At the harmonic transition-state theory on rev-vdW-DF2 level, the reaction CH3C(O)2N* → CH3C(O)O* + N* on Cu(111) (remark: this method missed its lab check on barriers) shows a log10(kf/s⁻¹) at 200 °C of 10.4, a log10(kf/s⁻¹) at 300 °C of 10.9, a log10(kf/s⁻¹) at 400 °C of 11.3 and a log10 of the reverse rate coefficient in s⁻¹ per surface site at 300 °C, for unit coverages of the reacting species of 1.9.

At the harmonic transition-state theory on optB88-vdW//rev-vdW-DF2 level, decomposition of adsorbed Mo(CO)2 to adsorbed Mo(CO) and adsorbed CO on the Mo(111) surface (remark: the same calculation in rev-vdW-DF2 missed its lab check on barriers; the saddle has no imaginary mode on a rigid slab) shows a log10(kf/s⁻¹) at 200 °C of 9.7, a log10(kf/s⁻¹) at 300 °C of 10.4, a log10(kf/s⁻¹) at 400 °C of 10.9 and a log10 of the reverse rate coefficient in s⁻¹ per surface site at 300 °C, for unit coverages of the reacting species of 10.5.

According to harmonic transition-state theory on rev-vdW-DF2, the surface reaction CHCHC(CHC)CHC(ads) + O(ads) → CCHC(CHC)CHC(ads) + OH(ads) on Co(0001) (remark: this method missed its lab check on barriers) has a 200 °C forward rate constant per site at unit coverages, log10(k/s⁻¹) of 1.0, a 300 °C forward rate constant per site at unit coverages, log10(k/s⁻¹) of 3.1, a 400 °C forward rate constant per site at unit coverages, log10(k/s⁻¹) of 4.7 and a log10 of the reverse rate coefficient in s⁻¹ per surface site at 300 °C, for unit coverages of the reacting species of 5.7.

According to harmonic transition-state theory on optB88-vdW//rev-vdW-DF2, the reaction CH3CHCH2* → CH2CHCH2* + H* on Si-terminated CoSi2(111) (remark: the same calculation in rev-vdW-DF2 missed its lab check on barriers) has a log10(kf/s⁻¹) at 200 °C of 8.4, a log10(kf/s⁻¹) at 300 °C of 9.3, a log10(kf/s⁻¹) at 400 °C of 10.0, a log10 of the reverse rate coefficient in s⁻¹ per surface site at 300 °C, for unit coverages of the reacting species of 8.4 and a log10 of the reaction probability per incident gas molecule at 300 °C of -4.1.